triclinic In₄O₁₂Sn₃ (space group P1), (310) facet, SnO₃-terminated, with In₃Sn₂O₆ beneath, from the bulk band edges by DFT (r2SCAN) -> electron affinity χ 5.07 eV
Bi6TeO12 (space group R-3), O vacancy, site 18f at 0.04 0.2 0.39 by hybrid DFT (HSE06) (remark: further charges may be stable) -> E(2+/0) - E_VBM 2.07 eV, E_CBM - E(2+/0) 1.46 eV